Relaxed structures from a DFT study of interstitial O near the interface of amorphous ZrO2 on amorphous Al2O3

They can include metastable forms and reference structures, such as a clean host or a free molecule. Learned potentials proposed many of the starting structures, and made any amorphous part.

A periodic cell (Al104O317Zr80), relaxed in HSE06:
501
Lattice="11 11 0 -11 11 0 0 0 23.5601" pbc="T T T"
O 0.724 4.51 0.121
O 0.717 15.502 0.144
Al 3.288 18.134 0.071
Zr 0.006 6.554 0.19
Zr 0.032 17.544 0.166
Zr 1.13 9.489 0.328
Zr -6.371 13.248 0.438
Zr 4.619 13.22 0.438
Zr 1.091 20.454 0.379
O -1.384 3.062 0.476
O 3.855 5.356 0.497
O -3.997 7.212 0.488
O 7.111 7.224 0.496
O 2.31 11.158 0.505
O -1.389 14.074 0.512
O 3.746 16.414 0.541
O -8.705 11.129 0.564
Zr -2.887 12.789 0.785
Zr 8.109 12.803 0.804
O -1.116 8.151 1.025
Zr -3.062 8.878 1.041
Zr 8.047 8.863 1.045
Zr -6.576 9.995 1.024
Zr 4.454 9.986 1.038
O -0.918 19.25 1.062
O 1.642 18.562 1.25
O 1.371 7.639 1.433
O 4.337 7.706 1.443
O -6.644 7.77 1.419
O -2.481 10.926 1.359
O 8.536 10.936 1.411
O 0.861 1.922 1.649
O -3.607 4.955 1.574
O 0.875 12.953 1.645
O -3.565 15.963 1.605
O 6.279 9.736 1.718
O -4.76 9.805 1.752
Zr -5.64 5.774 1.863
Zr 5.374 5.71 1.953
O 4.312 12.012 1.987
O -6.685 12.061 1.991
O 4.973 14.631 2
Zr 0.064 3.818 2.078
O -0.789 5.725 2.081
O -6.004 14.641 2.053
O -0.763 16.83 2.11
O 0.593 9.954 2.246
Zr 0.012 14.811 2.167
O 0.717 20.82 2.361
O -4.072 12.627 2.525
O 3.181 9.795 2.616
O 6.909 12.595 2.584
O -7.716 9.858 2.682
Zr 2.029 11.591 2.744
Zr -8.955 11.568 2.77
Zr -0.367 8.173 2.944
O 1.674 4.285 3.027
O 8.484 8.931 3.107
O -2.524 8.994 3.09
O 1.601 15.309 3.108
Zr -0.31 19.032 3.071
O -1.687 3.267 3.199
Zr 2.971 7.856 3.226
Zr 3.025 18.907 3.24
O -4.28 6.709 3.332
Zr 7.412 10.761 3.327
Zr -2.724 5.344 3.396
O 3.929 6.074 3.391
O 6.666 6.67 3.388
Zr -3.61 10.803 3.372
Zr -2.689 16.33 3.414
O 3.976 17.116 3.372
Zr -5.824 13.317 3.612
Zr 5.146 13.389 3.615
O -1.503 14.577 3.565
O 1.21 7.074 3.934
O 1.314 18.046 3.856
O -7.731 12.566 4.123
O 3.272 12.577 4.101
O -1.983 11.679 4.229
O -4.018 14.936 4.232
O 6.961 14.939 4.23
O -1.552 6.998 4.329
O -1.28 4.039 4.381
O 8.921 11.633 4.363
O -1.585 17.943 4.381
O -4.876 9.62 4.474
O 6.139 9.655 4.502
O -10.044 11.698 4.478
O 0.958 11.742 4.452
Zr 2.723 4.836 4.593
Zr 2.664 16.01 4.624
O 4.406 14.921 4.705
O -0.014 9.05 4.821
O -6.546 14.838 4.756
Zr 7.482 7.948 4.898
Zr -3.488 7.981 4.863
O -0.029 19.94 4.945
Zr -2.639 13.481 5.021
O -7.489 8.41 5.106
O 3.5 8.399 5.064
O -4.51 12.451 5.082
Zr 8.286 13.486 5.139
O 6.357 12.609 5.27
Zr -0.623 10.815 5.55
O 1.744 3.35 5.639
Zr 10.4 10.79 5.567
O -3.476 6.027 5.699
O -2.417 9.527 5.749
O 1.831 14.414 5.666
O -3.449 16.996 5.743
Zr 0.171 7.17 5.774
O 8.624 9.427 5.783
Zr 2.299 12.4 5.95
Zr -8.674 12.382 5.99
Zr -5.101 15.719 6.025
Zr 5.829 15.773 5.994
O 1.743 5.866 6.098
Zr -0.127 18.155 6.116
Zr -6.188 9.451 6.158
Zr 4.774 9.462 6.151
O 1.583 16.952 6.164
O -0.973 1.923 6.302
O -6.83 11.425 6.321
O 4.103 11.408 6.304
O -0.974 12.912 6.281
O -0.783 16.155 6.291
O 4.131 16.908 6.438
O 4.261 5.899 6.514
O -0.727 5.515 6.575
O -4.525 8.313 6.614
O 6.481 8.346 6.653
O -3.248 14.456 6.694
O -3.228 3.572 6.752
O 1.277 10.85 6.764
O -9.723 10.867 6.802
Zr 0.749 4.154 7.241
O -6.053 14.235 7.227
O 4.878 14.297 7.207
Zr 0.752 15.125 7.227
O 1.084 8.047 7.37
Zr 5.707 12.433 7.435
Zr -5.22 12.365 7.504
O 1.103 19.112 7.463
Zr -2.55 5.399 7.577
Zr 7.797 9.733 7.594
O -1.053 10.434 7.61
O 9.92 10.486 7.632
O -3.206 11.761 7.636
O 7.77 11.839 7.579
Zr -2.453 16.216 7.565
Zr 2.945 6.867 7.677
Zr -3.133 9.526 7.668
Zr 2.869 17.908 7.676
O -1.537 18.225 7.717
O 1.645 2.356 7.922
O 3.756 8.739 7.937
O 5.803 10.378 7.923
O 1.586 13.315 7.908
O -4.616 5.349 7.972
O -2.129 7.562 7.952
O -7.234 8.73 7.954
O -5.155 10.309 7.974
O -4.506 16.258 8.003
Zr -1.439 1.632 8.268
Zr -1.46 12.566 8.257
O -0.923 3.718 8.432
Zr 0.753 9.836 8.437
O -0.978 14.716 8.425
O 1.641 5.433 8.52
O 1.559 16.448 8.542
Zr 0.744 20.883 8.491
O -6.986 11.984 8.917
O 3.992 12.009 8.912
Zr -5.849 15.207 9.046
Zr 5.102 15.235 9.036
O 6.163 13.428 9.219
O -4.808 13.388 9.267
O 4.148 6.056 9.448
O 4.089 17.062 9.442
O 0.037 0.772 9.526
O 8.357 9.236 9.466
Zr -6.669 10.025 9.541
Zr 4.317 10.052 9.54
O 0.022 11.726 9.524
O -2.38 5.571 9.595
O -2.379 16.56 9.595
O -2.549 9.51 9.661
O 3.266 3.64 9.782
O -8.792 10.417 9.826
O 2.201 10.407 9.793
Zr -8.705 12.782 9.789
Zr 2.246 12.77 9.778
O 3.226 14.64 9.775
Zr -1.516 18.423 9.931
Zr -1.594 7.511 9.98
O 0.081 8.685 10.028
O -2.038 2.189 10.131
O -2.037 13.163 10.121
O 0.054 19.723 10.059
O -5.2 8.505 10.176
O 5.772 8.523 10.169
O 2.328 7.396 10.284
O 2.284 18.404 10.295
Zr 2.201 5.329 10.479
Zr 2.149 16.338 10.485
Zr -1.364 4.083 10.622
Zr -1.377 15.038 10.628
O 0.864 3.77 10.663
O 5.842 10.966 10.687
O 0.835 14.734 10.653
O -5.222 10.957 10.754
O -0.393 6.092 11.118
Zr -6.507 7.274 11.089
Zr 4.494 7.293 11.097
Zr 5.594 12.904 11.094
O -5.367 15.047 11.081
O 5.61 15.057 11.069
O -0.345 17.074 11.106
Zr 7.296 9.627 11.187
Zr -5.371 12.899 11.156
Zr -3.74 9.673 11.254
Zr -0.783 0.88 11.466
O -7.322 9.099 11.459
O 3.667 9.127 11.451
Zr -0.818 11.838 11.458
O -7.287 12.647 11.479
O 3.69 12.599 11.456
O -2.609 7.881 11.638
Zr 1.563 8.941 11.556
O -2.537 18.868 11.598
Zr 1.574 19.945 11.575
O 1.283 12.436 11.749
O 1.31 1.465 11.752
O 8.254 11.327 11.917
O -2.797 11.39 11.974
O -2.737 4.473 12.147
O 3.27 5.921 12.205
O -4.839 6.568 12.223
O 6.19 6.574 12.201
O -2.728 15.468 12.158
O 3.255 16.925 12.202
O -0.796 2.752 12.259
Al -4.456 4.839 12.276
O -0.047 10.101 12.292
O -0.819 13.72 12.255
Al -4.447 15.844 12.287
O -0.019 21.131 12.29
Al 0.905 3.202 12.375
Al 0.883 14.171 12.37
Al -0.222 6.29 12.878
Al -8.257 12.239 12.928
Al 2.727 12.218 12.916
O 6.471 13.094 12.91
Al -0.21 17.282 12.877
O 1.151 7.464 13.011
O -4.531 13.135 12.975
O 1.147 18.463 13.025
Al -3.432 18.362 13.116
O 0.689 4.8 13.238
Al -3.472 7.364 13.156
O -4.049 9.118 13.221
O 6.967 9.11 13.151
O 0.68 15.78 13.224
O -8.875 10.485 13.408
O 2.109 10.473 13.409
Al 8.117 12.341 13.496
Al -2.882 12.362 13.542
O 2.208 13.89 13.549
O 2.22 2.91 13.563
O -1.892 6.333 13.705
O -1.879 17.335 13.694
Al 2.758 6.594 13.808
O -6.748 11.656 13.84
O 4.239 11.652 13.83
O 9.83 11.761 13.838
Al 2.763 17.594 13.811
O -1.172 11.752 13.861
O -4.372 4.63 14.038
Al -2.584 4.567 14.127
O 3.563 8.194 14.138
Al -10.671 10.688 14.055
Al 0.318 10.674 14.062
O -4.362 15.65 14.051
Al -2.576 15.57 14.137
O -7.442 8.197 14.157
O -2.352 2.83 14.436
Al -7.418 10.026 14.441
Al 3.581 10.021 14.432
Al -5.377 12.544 14.431
Al 5.628 12.533 14.389
O -2.335 13.841 14.464
O 4.394 5.88 14.665
O -3.968 11.487 14.749
O 7.033 11.465 14.697
O 4.389 16.875 14.666
Al 6.86 9.693 14.826
Al 1.524 15.075 14.845
Al 1.515 4.088 14.853
O -4.231 7.312 14.93
O 6.787 7.342 14.899
Al -4.151 9.719 14.876
O 0.849 1.204 15.082
Al -0.784 2.13 15.08
O 0.852 12.187 15.094
Al -0.77 13.119 15.099
Al -6.092 7.541 15.198
Al 4.917 7.549 15.181
O 1.955 5.832 15.259
Al -5.583 15.636 15.306
Al 5.412 15.625 15.298
O 1.956 16.819 15.251
O 5.19 9.504 15.429
O -0.196 9.638 15.402
O -0.185 20.651 15.393
O -0.18 3.837 15.501
O -5.824 9.507 15.461
O 5.231 13.825 15.545
O -0.165 14.827 15.504
O -5.779 13.843 15.57
O 8.234 9.185 15.817
O -2.783 9.177 15.852
O -2.578 5.21 15.974
O -7.949 10.8 15.96
O 3.058 10.78 15.961
O -2.568 16.219 15.97
Al -2.804 7.304 16.093
Al -2.786 18.314 16.071
O 2.372 3.19 16.18
Al -8.825 12.337 16.229
Al 2.187 12.324 16.227
O 2.389 14.175 16.17
O -1.031 7.083 16.4
O -1.016 18.088 16.38
Al -1.681 10.419 16.547
Al 9.324 10.427 16.53
O -1.38 12.217 16.499
O 9.621 12.227 16.486
Al -0.775 5.186 16.62
Al -0.764 16.186 16.612
Al 0.044 8.457 16.693
Al 0.054 19.465 16.68
O 4.338 7.377 16.846
O -6.683 7.359 16.859
Al 2.23 6.244 16.996
Al 2.244 17.242 16.991
O -5.149 15.899 17.061
O 5.837 15.879 17.058
Al -6.661 10.312 17.174
Al 4.347 10.304 17.174
O 1.616 7.917 17.35
Al -5.509 13.425 17.333
Al 5.489 13.421 17.317
O 1.619 18.917 17.336
O 5.276 11.749 17.437
O -5.725 11.753 17.438
Al -3.378 4.664 17.505
O -3.764 13.857 17.547
O 7.234 13.854 17.533
Al -3.363 15.668 17.509
O 0.7 16.504 17.546
O 0.691 5.512 17.561
O -3.655 7.143 17.679
Al -2.505 12.657 17.746
Al 8.495 12.66 17.736
O -3.629 18.159 17.663
O -0.654 9.702 17.822
O -2.988 10.978 17.814
O 8.016 10.982 17.793
O -0.651 20.71 17.808
O -8.554 12.541 17.939
O 2.446 12.532 17.937
Al 2.51 3.381 17.968
Al -5.394 7.625 18.005
Al 5.632 7.63 17.983
Al 2.509 14.375 17.963
O -1.439 4.37 18.116
O 3.165 5.184 18.073
O -1.44 15.368 18.107
O 3.168 16.167 18.067
O -5.467 9.351 18.194
O 5.549 9.354 18.194
O -8.032 10.069 18.393
O 2.977 10.06 18.404
Al 4.874 4.989 18.615
O -6.627 14.172 18.573
O 4.378 14.158 18.576
Al 4.874 15.974 18.623
Al 2.12 8.654 18.885
Al -4.116 10.228 18.894
Al 6.899 10.238 18.885
Al 2.122 19.655 18.872
O 1.142 3.551 19.145
O 1.134 14.541 19.134
Al 0.115 5.048 19.236
O -3.41 5.107 19.25
Al 0.122 16.053 19.224
O -1.897 2.049 19.314
O 5.308 6.587 19.337
O -1.875 13.041 19.316
O -3.396 16.122 19.254
O -5.715 6.574 19.355
Al -0.332 10.37 19.432
Al -8.343 11.502 19.442
Al 2.655 11.501 19.441
Al -2.97 17.96 19.433
Al -0.326 21.375 19.421
Al -3.007 6.941 19.456
O -1.244 17.824 19.648
O -1.277 6.837 19.683
O -3.357 8.829 19.688
O 7.693 8.854 19.671
O -10.166 11.628 19.749
Al -2.22 3.823 19.764
O 0.659 8.972 19.847
O 0.832 11.621 19.753
Al -2.209 14.823 19.766
O 0.662 19.979 19.835
O 1.09 6.216 20.238
O 3.017 7.912 20.19
O 1.121 17.223 20.177
O 3.025 18.918 20.165
O -4.334 11.409 20.269
O 6.681 11.418 20.265
Al 0.971 2.304 20.385
Al 0.963 13.303 20.382
O -5.695 15.433 20.427
O 5.313 15.42 20.437
O -8.277 13.003 20.462
O 2.718 12.995 20.463
Al -0.015 7.548 20.627
O -1.585 10.764 20.578
O 9.432 10.791 20.576
Al -7.057 14.221 20.576
Al 3.945 14.207 20.575
Al 0.011 18.539 20.604
O -0.78 4.215 20.734
Al -2.767 12.262 20.694
Al 8.237 12.273 20.709
O -0.774 15.217 20.743
O -7.289 10.635 20.759
O 3.721 10.635 20.762
Al 2.669 6.309 21.031
O -3.215 14.014 21.009
O 7.801 14.025 21.043
Al 2.687 17.305 21.008
Al 5.764 6.064 21.113
O -3.72 17.978 21.136
Al -5.307 6.065 21.166
O -3.766 6.95 21.165
O 2.966 15.522 21.346
O 2.955 4.536 21.359
Al -3.799 8.686 21.387
Al 7.25 8.707 21.372
Al -7.069 8.88 21.378
Al 3.962 8.897 21.356
Al -5.763 11.285 21.439
Al 5.255 11.285 21.436
O -5.971 13.228 21.59
O 5.032 13.21 21.592
O -5.376 9.367 21.689
O 5.659 9.367 21.651
Al -4.649 14.45 21.824
Al 6.343 14.445 21.832
O -6.698 6.947 21.928
O 4.376 6.94 21.891
O 0.436 2.405 22.094
O 0.434 13.406 22.095
O 0.077 8.059 22.334
Al -1.538 10.614 22.336
Al 9.493 10.633 22.325
O 0.046 19.046 22.309
Al -0.687 3.844 22.531
O -2.576 12.018 22.469
O 8.426 12.01 22.491
O -4.573 16.066 22.529
O -4.638 5.049 22.57
O -2.671 9.285 22.595
O 8.377 9.292 22.597
Al -0.669 14.844 22.558
O 1.94 17.343 22.663
O 2.018 6.389 22.756
O -1.612 5.49 22.943
O -7.91 8.922 23.038
O 0.018 10.923 23.049
O -1.591 16.486 22.957
Al 2.507 4.542 23.128
O 3.164 8.888 23.057
Al 2.485 15.549 23.114
O 0.028 21.944 23.076
O 5.08 11.329 23.22
O -5.939 11.363 23.221
O 2.756 2.772 23.449
O 2.765 13.781 23.434
Al 1.253 1.515 23.48
Al -3.287 5.685 23.516
Al 3.527 7.078 23.519
Al 1.271 12.556 23.476
O -4.449 13.715 23.493
O 6.549 13.679 23.498
Al -3.259 16.671 23.529

A periodic cell (Al104O317Zr80, charge -1, net moment 1 μB), relaxed in HSE06:
501
Lattice="11 11 0 -11 11 0 0 0 23.5601" pbc="T T T"
O 0.714 4.51 0.093
Al 3.292 18.126 0.081
Zr 0.004 6.527 0.197
O 0.716 15.498 0.158
Zr 0.031 17.542 0.181
Zr 1.114 9.475 0.321
O -1.354 3.078 0.355
O -3.997 7.242 0.437
Zr -6.383 13.233 0.444
Zr 1.087 20.449 0.381
O 3.853 5.346 0.498
O 7.139 7.254 0.48
O 2.292 11.141 0.502
Zr 4.634 13.214 0.462
O -1.395 14.073 0.516
O 3.749 16.407 0.549
O -8.701 11.12 0.564
Zr -2.894 12.794 0.796
Zr 8.144 12.883 0.945
O -1.122 8.145 1.023
Zr -3.058 8.874 1.031
Zr -6.584 9.985 1.036
Zr 8.039 8.905 1.053
Zr 4.441 9.984 1.055
O -0.921 19.259 1.064
O 1.641 18.556 1.263
O 1.356 7.637 1.444
O -6.649 7.764 1.434
O -2.488 10.931 1.36
O 8.524 10.972 1.443
O -3.637 4.977 1.529
O 4.331 7.693 1.457
O 0.824 1.884 1.629
O 0.87 12.954 1.649
O -3.581 15.978 1.607
O 6.265 9.735 1.738
O -4.761 9.8 1.75
Zr -5.639 5.753 1.885
O -0.849 5.687 2.047
Zr 5.35 5.694 1.968
O -6.677 12.048 2.001
O 4.242 12.002 1.989
O 4.957 14.622 2.025
Zr -0.125 3.719 2.071
O -6.022 14.631 2.058
O -0.775 16.829 2.116
O 0.573 9.958 2.239
Zr 0.007 14.812 2.177
O 0.707 20.818 2.363
O 3.163 9.78 2.632
O 6.787 12.52 2.584
O -4.063 12.633 2.558
O -7.73 9.851 2.69
Zr 2.018 11.581 2.743
O -1.94 3.063 2.828
Zr -8.975 11.57 2.762
Zr -0.372 8.175 2.938
O 1.563 4.214 2.985
O 8.469 8.926 3.111
O -2.523 8.99 3.084
O 1.589 15.314 3.122
Zr -0.345 19.045 3.075
Zr 2.963 7.845 3.245
Zr 2.999 18.898 3.245
Zr -2.688 5.291 3.348
O -4.275 6.693 3.325
O 3.89 6.05 3.386
O 6.637 6.662 3.403
Zr -3.616 10.786 3.36
Zr 7.381 10.755 3.382
Zr -2.708 16.327 3.42
O 3.955 17.111 3.385
Zr -5.839 13.325 3.631
Zr 5.13 13.359 3.638
O -1.521 14.575 3.567
O 1.202 7.034 3.915
O 1.273 18.069 3.884
O -7.751 12.58 4.115
O 3.256 12.563 4.115
O -4.043 14.931 4.229
O 6.928 14.943 4.199
O -1.544 6.996 4.318
O -2.007 11.663 4.25
O 8.942 11.657 4.307
O -1.608 17.941 4.386
O -1.27 4.149 4.473
Zr 2.615 4.777 4.489
O -4.873 9.623 4.473
O 6.084 9.607 4.497
O -10.05 11.684 4.475
O 0.947 11.735 4.456
Zr 2.678 15.988 4.64
O -6.591 14.857 4.746
O 4.401 14.904 4.724
Zr -3.481 7.948 4.847
O 0.01 9.046 4.809
Zr 7.463 7.937 4.902
Zr -2.655 13.474 5.024
Zr 8.376 13.545 5.001
O -0.077 19.943 4.96
O -7.497 8.394 5.11
O 3.467 8.376 5.095
O -4.545 12.478 5.134
O 6.391 12.575 5.247
O 1.704 3.324 5.632
Zr -0.629 10.801 5.551
Zr 10.372 10.804 5.556
O -3.471 6.026 5.713
O 8.55 9.505 5.741
O 1.821 14.396 5.671
O -3.46 16.981 5.738
Zr 0.186 7.16 5.757
O -2.401 9.492 5.75
Zr -8.684 12.373 5.986
Zr 2.294 12.386 5.956
Zr -5.13 15.72 6.022
Zr 5.862 15.741 5.979
O 1.761 5.84 6.071
Zr -6.187 9.441 6.148
Zr -0.106 18.146 6.096
Zr 4.763 9.446 6.161
O 1.596 16.934 6.164
O -0.987 1.896 6.287
O -6.839 11.414 6.306
O 4.108 11.398 6.302
O -0.976 12.904 6.28
O -0.777 16.154 6.29
O 4.142 16.885 6.45
O -0.709 5.554 6.622
O 4.316 5.94 6.579
O -4.529 8.304 6.599
O -3.229 3.564 6.688
O 6.48 8.329 6.664
O -3.241 14.453 6.693
O 1.278 10.836 6.767
O -9.729 10.863 6.8
Zr 0.752 4.156 7.234
O -6.064 14.235 7.219
O 4.883 14.273 7.197
Zr 0.75 15.116 7.231
O 1.081 8.039 7.361
Zr 5.736 12.424 7.405
Zr -5.218 12.36 7.471
O 1.11 19.098 7.453
Zr -2.547 5.364 7.567
Zr 7.792 9.719 7.597
O -1.053 10.425 7.609
O 9.914 10.46 7.617
O -3.207 11.753 7.623
O 7.767 11.813 7.646
Zr -2.456 16.217 7.553
Zr 2.951 6.863 7.667
Zr -3.135 9.504 7.66
Zr 2.885 17.892 7.669
O -1.549 18.242 7.694
O 1.639 2.356 7.922
O 5.798 10.367 7.918
O 1.583 13.305 7.914
O -4.606 5.319 7.973
O -2.16 7.561 7.971
O -7.23 8.72 7.951
O 3.746 8.739 7.954
O -5.159 10.307 7.96
O -4.495 16.239 8.011
Zr -1.445 1.621 8.257
Zr -1.466 12.557 8.251
O -0.937 3.709 8.407
Zr 0.751 9.822 8.435
O -0.978 14.71 8.423
O 1.656 5.426 8.513
O 1.559 16.443 8.542
Zr 0.74 20.868 8.475
O -6.999 11.975 8.9
O 3.99 12.002 8.921
Zr -5.853 15.205 9.039
Zr 5.097 15.221 9.018
O 6.163 13.421 9.209
O -4.819 13.38 9.251
O 4.089 17.053 9.438
O 0.026 0.753 9.516
O 4.146 6.05 9.468
O 8.363 9.229 9.474
Zr -6.671 10.02 9.527
Zr 4.315 10.051 9.542
O 0.016 11.719 9.524
O -2.377 5.557 9.591
O -2.369 16.562 9.585
O -2.549 9.518 9.662
O 3.263 3.632 9.789
O -8.796 10.403 9.819
O 2.195 10.4 9.799
Zr -8.7 12.774 9.776
Zr 2.246 12.759 9.779
O 3.222 14.631 9.777
Zr -1.517 18.422 9.924
Zr -1.602 7.504 9.975
O 0.076 8.679 10.028
O -2.03 2.189 10.128
O -2.044 13.161 10.117
O 0.058 19.712 10.055
O -5.201 8.499 10.17
O 5.774 8.518 10.174
O 2.321 7.391 10.297
O 2.289 18.398 10.303
Zr 2.201 5.327 10.479
Zr 2.15 16.33 10.483
Zr -1.365 4.079 10.615
Zr -1.377 15.035 10.62
O 0.854 3.774 10.656
O -5.221 10.955 10.738
O 5.843 10.961 10.692
O 0.83 14.732 10.655
O -0.395 6.092 11.116
Zr -6.51 7.27 11.083
Zr 4.493 7.29 11.102
Zr -5.362 12.896 11.145
Zr 5.59 12.901 11.081
O -5.358 15.043 11.074
O 5.611 15.054 11.057
O -0.344 17.071 11.104
Zr 7.298 9.622 11.187
Zr -3.743 9.671 11.246
Zr -0.781 0.875 11.456
O -7.319 9.098 11.455
O 3.664 9.125 11.455
Zr -0.821 11.832 11.452
O -7.277 12.634 11.472
O 3.688 12.595 11.461
O -2.617 7.877 11.633
Zr 1.561 8.939 11.554
O -2.535 18.861 11.599
Zr 1.576 19.945 11.566
O 1.315 1.464 11.738
O 1.278 12.432 11.751
O 8.258 11.324 11.913
O -2.8 11.39 11.975
O -2.736 4.469 12.143
O 3.27 5.916 12.212
O -4.842 6.565 12.219
O 6.19 6.571 12.204
O -2.725 15.47 12.154
O 3.255 16.917 12.203
O -0.795 2.742 12.259
Al -4.456 4.836 12.265
O -0.052 10.097 12.295
O -0.825 13.714 12.25
Al -4.444 15.841 12.283
O -0.02 21.128 12.288
Al 0.903 3.198 12.366
Al 0.876 14.167 12.371
Al -0.221 6.288 12.874
Al -8.254 12.237 12.917
Al 2.724 12.216 12.919
O 6.469 13.09 12.9
Al -0.208 17.28 12.873
O 1.15 7.462 13.016
O -4.531 13.138 12.971
O 1.148 18.46 13.024
Al -3.429 18.359 13.117
O 0.687 4.796 13.233
Al -3.477 7.362 13.151
O -4.051 9.119 13.218
O 6.973 9.107 13.154
O 0.673 15.774 13.229
O -8.875 10.486 13.401
O 2.106 10.472 13.411
Al 8.117 12.34 13.489
Al -2.881 12.366 13.539
O 2.219 2.907 13.553
O 2.203 13.887 13.55
O -1.893 6.333 13.7
O -1.876 17.333 13.695
Al 2.758 6.596 13.81
O -6.751 11.66 13.843
O 4.232 11.653 13.84
O 9.825 11.755 13.845
Al 2.761 17.592 13.809
O -1.175 11.75 13.867
O -4.372 4.632 14.029
O -4.357 15.654 14.048
Al -2.585 4.566 14.117
O 3.563 8.196 14.143
Al -10.674 10.686 14.054
Al 0.315 10.672 14.062
Al -2.572 15.573 14.134
O -7.443 8.197 14.153
O -2.354 2.83 14.431
Al -7.421 10.025 14.434
Al 3.578 10.021 14.435
Al -5.378 12.549 14.427
Al 5.627 12.535 14.383
O -2.333 13.843 14.464
O 4.396 5.887 14.674
O -3.969 11.491 14.745
O 7.033 11.468 14.691
O 4.388 16.878 14.665
Al 1.514 4.083 14.845
Al 6.864 9.697 14.826
Al 1.523 15.07 14.848
O -4.231 7.312 14.926
O 6.792 7.342 14.904
Al -4.15 9.724 14.871
O 0.846 1.203 15.078
Al -0.788 2.127 15.079
O 0.851 12.184 15.098
Al -0.771 13.117 15.102
Al -6.092 7.543 15.194
Al 4.921 7.556 15.186
O 1.954 5.828 15.257
Al -5.575 15.645 15.306
Al 5.415 15.63 15.291
O 1.956 16.815 15.252
O 5.194 9.506 15.429
O -0.195 9.638 15.407
O -0.181 20.654 15.4
O -0.18 3.834 15.496
O -5.823 9.509 15.454
O 5.234 13.832 15.534
O -0.165 14.824 15.51
O -5.776 13.853 15.563
O -2.782 9.18 15.847
O 8.236 9.19 15.821
O -2.58 5.213 15.964
O -7.957 10.787 15.954
O 3.05 10.766 15.968
O -2.565 16.22 15.973
Al -2.804 7.306 16.088
Al -2.784 18.319 16.076
O 2.375 3.186 16.172
Al -8.823 12.331 16.22
Al 2.187 12.315 16.231
O 2.389 14.168 16.173
O -1.031 7.084 16.396
O -1.015 18.09 16.385
Al -1.681 10.419 16.549
Al 9.324 10.431 16.539
O -1.382 12.218 16.503
O 9.62 12.231 16.492
Al -0.779 5.184 16.612
Al -0.765 16.184 16.616
Al 0.045 8.458 16.699
Al 0.053 19.468 16.688
O -6.679 7.369 16.856
O 4.351 7.398 16.853
Al 2.221 6.239 16.994
Al 2.238 17.238 16.993
O -5.141 15.909 17.06
O 5.839 15.884 17.051
Al -6.657 10.304 17.162
Al 4.353 10.298 17.175
Al -5.509 13.426 17.323
Al 5.489 13.423 17.305
O 1.616 18.913 17.342
O 1.617 7.914 17.354
O -5.733 11.756 17.407
O 5.267 11.753 17.408
Al -3.376 4.659 17.495
O -3.766 13.857 17.541
O 7.233 13.852 17.527
Al -3.359 15.666 17.511
O 0.684 5.511 17.556
O 0.697 16.501 17.552
O -3.651 7.155 17.675
Al -2.509 12.656 17.748
Al 8.496 12.663 17.749
O -3.62 18.171 17.672
O -0.652 9.706 17.826
O -2.99 10.976 17.816
O 8.017 10.985 17.802
O -0.654 20.711 17.819
O -8.542 12.534 17.927
O 2.442 12.523 17.942
Al 2.525 3.374 17.959
Al -5.391 7.629 18.001
Al 5.642 7.643 17.992
Al 2.517 14.368 17.967
O -1.446 4.362 18.099
O 3.169 5.186 18.061
O -1.442 15.364 18.109
O 3.168 16.166 18.063
O -5.458 9.357 18.191
O 5.565 9.367 18.209
O -8.023 10.057 18.388
O 2.986 10.053 18.412
Al 4.877 4.994 18.612
O -6.618 14.178 18.561
O 4.379 14.154 18.561
Al 4.875 15.972 18.62
Al 2.124 8.648 18.893
Al -4.107 10.22 18.904
Al 6.918 10.241 18.912
Al 2.121 19.652 18.877
O 1.152 3.547 19.13
O 1.139 14.539 19.139
Al 0.122 5.044 19.23
O -3.409 5.114 19.235
Al 0.123 16.049 19.231
O -1.901 2.054 19.325
O -5.715 6.578 19.348
O 5.313 6.591 19.338
O -1.885 13.046 19.318
O -3.396 16.124 19.255
Al -0.326 10.371 19.44
Al -8.33 11.492 19.43
Al 2.666 11.497 19.448
Al -2.962 17.962 19.439
Al -0.333 21.373 19.439
Al -3.003 6.942 19.451
O -1.272 6.844 19.675
O -3.351 8.826 19.697
O 7.718 8.859 19.689
O -10.152 11.617 19.731
O -1.236 17.814 19.653
Al -2.226 3.829 19.754
O 0.661 8.969 19.85
O 0.842 11.618 19.767
Al -2.211 14.825 19.773
O 0.658 19.973 19.84
O 1.097 6.215 20.234
O 3.021 7.911 20.2
O 1.124 17.215 20.186
O 3.02 18.913 20.172
O -4.338 11.411 20.268
O 6.691 11.427 20.285
Al 0.992 2.29 20.361
O -8.256 12.997 20.436
Al 0.979 13.303 20.391
O -5.697 15.436 20.428
O 5.304 15.421 20.42
O 2.734 12.995 20.462
Al -0.012 7.543 20.634
O -1.585 10.775 20.575
O 9.44 10.816 20.602
Al -7.053 14.225 20.584
Al 3.958 14.209 20.592
Al 0.016 18.532 20.615
O -0.776 4.231 20.701
Al -2.775 12.267 20.697
O -0.775 15.213 20.748
O -7.29 10.627 20.758
O 3.733 10.635 20.77
Al 8.244 12.296 20.751
Al 2.67 6.306 21.043
O -3.222 14.018 21.013
O 7.798 14.048 21.04
Al 2.688 17.298 21.021
Al 5.769 6.066 21.115
O -3.714 17.98 21.139
Al -5.31 6.055 21.154
O -3.765 6.94 21.158
O 2.952 4.531 21.367
Al -3.799 8.673 21.396
Al 7.267 8.709 21.391
Al -7.068 8.871 21.383
Al 3.97 8.895 21.366
Al -5.766 11.278 21.442
O 2.965 15.515 21.359
Al 5.266 11.282 21.455
O -5.97 13.228 21.598
O 5.044 13.218 21.62
O -5.374 9.362 21.682
O 5.669 9.364 21.654
Al -4.65 14.451 21.84
O -6.697 6.94 21.927
O 4.383 6.938 21.897
Al 6.365 14.43 21.879
O 0.465 2.403 22.055
O 0.443 13.409 22.102
O 0.087 8.052 22.338
Al -1.543 10.625 22.333
O 0.055 19.034 22.318
Al 9.479 10.687 22.359
Al -0.65 3.86 22.479
O -2.584 12.025 22.472
O 8.433 12.061 22.538
O -4.567 16.07 22.531
O -4.649 5.049 22.559
O -2.667 9.292 22.587
O 8.386 9.321 22.605
Al -0.668 14.844 22.566
O 1.942 17.335 22.676
O 2.025 6.393 22.762
O -1.613 5.524 22.904
O -7.908 8.912 23.043
O 0.01 10.922 23.047
O -1.59 16.484 22.963
Al 2.491 4.534 23.141
O 3.171 8.883 23.065
Al 2.488 15.54 23.128
O 0.04 21.948 23.076
O 5.07 11.321 23.233
O -5.946 11.352 23.223
O 2.774 13.773 23.445
Al 1.242 1.508 23.467
O 2.751 2.761 23.455
Al -3.291 5.709 23.48
Al 3.532 7.073 23.524
Al 1.278 12.554 23.483
O -4.459 13.715 23.508
O 6.569 13.68 23.544
Al -3.258 16.69 23.534
